First-principles data

| crystal | space group | case | theory | remark | result |
|---|---|---|---|---|---|
| Fe4HfPd | No. 216 | - | HSE06 hybrid DFT | - | N(E) within ~0.2 eV of E_F 0.456 states/eV per atom; spin polarisation in the vicinity of the Fermi level -26.63 %; largest single-site spin moment (m_max) 2.997 Bohr magnetons |
| AuIn2 | Fm-3m | +1.6% uniaxial strain along [111] | MS1 | - | N(E) within ~0.2 eV of E_F 0.328 states/eV per atom; mean Fermi velocity ⟨v_F⟩ 11.70 10⁵ m/s; longitudinal stress in uniaxial tension (+) or compression (−) 0.561 GPa |
| Ag3InSr2 | No. 8 | at 1 GPa | r2SCAN meta-GGA | without LO-TO splitting | top zone-centre optical mode 146 cm⁻¹ |
| BrFr4I5K2 | No. 12 | - | r2SCAN meta-GGA | - | m_e* 0.34 mₑ |
| AgBaGa3 | No. 119 | on the lattice of BaMgGa3 | PET-MAD-S 1.6 (machine-learned potential) | without LO-TO splitting | top zone-centre optical mode 154 cm⁻¹ |
| Ge2LaPt2Zr | No. 164 | - | HSE06 hybrid DFT | - | atomic volume 20 A^3/atom |
| ordered Sn0.25Ge0.125Si0.625 | No. 35 | - | HSE06 hybrid DFT | - | bulk modulus B 77 GPa |
| Cu2HgSe4Si | No. 121 | -1.5% biaxial strain in the (001) plane | PET-OMAD-S (machine-learned potential) | without LO-TO splitting | top zone-centre optical mode 409 cm⁻¹ |